DFT results

compound  symmetry  functional  E_surf [J/m2]
ZrNbP(10-11)  P63mc, #186  DFT-r2SCAN  1.98
La2Sb(1 1 2)  I4/mmm, #139  DFT-PBE  0.71